Computed values

Formula, Case, Method, Result
gaseous InH2(SMe)⁻, "doublet, anion of: dihydrido(methanethiolato)indium", ωB97X-D3(BJ), center-to-ligand In-H separation 1.779 angstrom; interatomic distance d(In-S) 2.501 angstrom; H–In–H interatomic angle 114 degrees; smallest ∠(H–In–S) 104 degrees; widest H–In–S angle 106 degrees
gaseous InH2(NEtMe), -, PBE0-D3(BJ), r(In-H) between the central atom and the ligand 1.709 angstrom; r(In-N) between the central atom and the ligand 2.025 angstrom; IAO atomic charge at the In centre 0.64 e; net atomic charge of the central indium atom by Bader partitioning 1.22 e
gaseous InH2⁻, "singlet, anion of: indium dihydride", ωB97X-D3(BJ), center-to-ligand In-H separation 1.881 angstrom; H–In–H interatomic angle 93 degrees
the gas-phase ligand exchange InF3 + BH3 → InHF2 + BH2F, -, ωB97X-D3(BJ), new In–H bond length in the first product 1.68 angstrom; Mayer bond order between the newly bonded In and H atoms in the first product 0.96; In Hirshfeld charge (first product) 0.80 e; B-F bond length in the second product (bond formed by the reaction) 1.32 angstrom; Mayer bond index for the B-F bond formed in the second product 1.21; Hirshfeld partial charge q(B) in the second product 0.26 e